DFT results

r2SCAN+rVV10 run on amorphous Si2N2O with 1.7 NH2, 3.4 OH and 3.4 NH per nm², reaction O-H* + RuCp2 → O-Ru(C5H5)* + CpH (RuCp2 = bis(cyclopentadienyl)ruthenium), 1.18 nm² cell (remark: one patch of a glass that a learned potential made; the slab has a lower form) finished: d_TS(H–C) of the bond formed in the reaction = 1.19 Å, d_TS(Ru–O) of the bond formed in the reaction = 2.69 Å, d_TS(O–H) of the bond cleaved in the reaction = 1.52 Å, smallest of the 5 scissile ruthenium–carbon bond distances at the transition state = 2.18 Å, longest ruthenium–carbon distance in the transition state among the 5 such bonds broken in the reaction = 2.42 Å, lower limit of the transition-state imaginary frequency = 486 cm⁻¹
r2SCAN+rVV10 run on native oxide of Co metal (wurtzite CoO(0001) model, 5.7 bridging OH groups per nm²), reaction C4H9O3P* + H* → C4H10 + O3P* at a full inhibitor layer of butylphosphonic acid (bound by BuPO3H2 → PC4H10O3* + H*; 2.8 per nm²), 1.40 nm² cell (remark: other bonds change too) finished: d_TS(H–C) of the bond formed in the reaction = 1.19 Å, d_TS(P–C) of the bond cleaved in the reaction = 2.19 Å, d_TS(O–H) of the bond cleaved in the reaction = 1.66 Å, lower limit of the transition-state imaginary frequency = 314 cm⁻¹, zero-point energy (ZPE) correction to the activation barrier = -0.13 eV
r2SCAN+rVV10 run on hydroxylated rutile SnO2 (110) slab with 4.7 terminal OH/nm² and 4.7 bridging OH/nm², reaction O-H* + RuCp2 → O-Ru(C5H5)* + CpH (RuCp2 = bis(cyclopentadienyl)ruthenium), 1.29 nm² cell (remark: other bonds change too; sensitive to the slab's thickness) finished: d_TS(H–C) of the bond formed in the reaction = 1.11 Å, d_TS(Ru–O) of the bond formed in the reaction = 2.85 Å, d_TS(O–H) of the bond cleaved in the reaction = 2.15 Å, smallest of the 5 scissile ruthenium–carbon bond distances at the transition state = 2.18 Å, longest ruthenium–carbon distance in the transition state among the 5 such bonds broken in the reaction = 2.43 Å, lower limit of the transition-state imaginary frequency = 117 cm⁻¹
r2SCAN+rVV10 run on hydroxylated monoclinic ZrO2(-111), with 4.5 bridging OH per nm², carrying the product of O-H* + RuCpEt(CO)2 → O-RuEt(CO)2* + CpH, reaction RuEt(CO)2* + H2 → RuH(CO)2* + C2H6, 1.33 nm² cell (remark: the reference surface relaxed to a lower form) finished: d_TS(H–C) of the bond formed in the reaction = 1.73 Å, d_TS(Ru–H) of the bond formed in the reaction = 1.67 Å, H-H separation in the transition state, bond broken in the reaction = 0.98 Å, d_TS(Ru–C) of the bond cleaved in the reaction = 2.23 Å, lower limit of the transition-state imaginary frequency = 590 cm⁻¹, zero-point energy difference between the transition state and the separated reactants = 0.14 eV
r2SCAN+rVV10 run on bare Cu(111), reaction C4H3S* + H2 → thiophene + H* at a full inhibitor layer of thiophene (bound by thiophene → C4H3S* + ½ H2; 4.7 per nm²), 1.48 nm² cell finished: d_TS(H–C) of the bond formed in the reaction = 1.58 Å, H-H separation in the transition state, bond broken in the reaction = 1.02 Å, C-Cu interatomic distance at the TS geometry (shorter of two bonds broken in the reaction) = 2.14 Å, longer of the two scissile C–Cu bond lengths in the TS geometry = 2.19 Å, d_TS(S–Cu) of the bond cleaved in the reaction = 2.86 Å, lower limit of the transition-state imaginary frequency = 1034 cm⁻¹
r2SCAN+rVV10 run on hydroxylated monoclinic HfO2(-111), with 2.3 terminal OH and 2.3 bridging OH per nm², reaction O-H* + RuCp2 → O-Ru(C5H5)* + CpH (RuCp2 = bis(cyclopentadienyl)ruthenium), 1.31 nm² cell (remark: the reference surface relaxed to a lower form) finished: d_TS(H–C) of the bond formed in the reaction = 1.13 Å, d_TS(Ru–O) of the bond formed in the reaction = 2.94 Å, d_TS(O–H) of the bond cleaved in the reaction = 1.85 Å, lower limit of the transition-state imaginary frequency = 89 cm⁻¹
r2SCAN+rVV10 run on Ru(0001) (clean surface), reaction C7H18NSi* + H2O → SiMe3(NEt2) + OH* at a full inhibitor layer of (diethylamino)trimethylsilane (bound by SiMe3(NEt2) → SiC7H18N* + ½ H2; 1.9 per nm²), 1.57 nm² cell finished: d_TS(H–C) of the bond formed in the reaction = 1.37 Å, d_TS(O–H) of the bond cleaved in the reaction = 1.23 Å, smallest of the 3 scissile carbon–ruthenium bond distances at the transition state = 2.34 Å, longest carbon–ruthenium distance in the transition state among the 3 such bonds broken in the reaction = 3.66 Å, d_TS(N–Ru) of the bond cleaved in the reaction = 2.57 Å, lower limit of the transition-state imaginary frequency = 1222 cm⁻¹
r2SCAN+rVV10 run on NH2/NH-terminated amorphous Si3N4 (4.3 NH2/nm², 4.3 NH/nm²), reaction C8H18O3P* + H* → C8H18 + HO3P* at a full inhibitor layer of octylphosphonic acid (bound by OctPO3H2 + NH2* → PC8H18O3* + NH3; 4.3 per nm²), 1.16 nm² cell (remark: one patch of a glass that a learned potential made; the slab has a lower form) finished: d_TS(H–C) of the bond formed in the reaction = 1.21 Å, d_TS(P–C) of the bond cleaved in the reaction = 2.07 Å, d_TS(N–H) of the bond cleaved in the reaction = 1.74 Å, lower limit of the transition-state imaginary frequency = 533 cm⁻¹, zero-point energy (ZPE) correction to the activation barrier = -0.18 eV
r2SCAN+rVV10 run on bare Pt(111), reaction C6H9* + H2O → hexyne + OH* at a full inhibitor layer of 3-hexyne (bound by hexyne → C6H9* + ½ H2; 3.0 per nm²), 1.67 nm² cell finished: d_TS(H–C) of the bond formed in the reaction = 1.31 Å, d_TS(O–H) of the bond cleaved in the reaction = 1.30 Å, smallest of the 5 scissile carbon–platinum bond distances at the transition state = 2.00 Å, longest carbon–platinum distance in the transition state among the 5 such bonds broken in the reaction = 2.35 Å, lower limit of the transition-state imaginary frequency = 1275 cm⁻¹, zero-point energy difference between the transition state and the separated reactants = -0.05 eV